Computed values

crystal	space group	system	method	ΔH relative to the diamond-cubic phase [meV per atom]
4H-Ge	P6₃/mmc, hexagonal	P = 8 GPa	Tersoff (force field)	0.000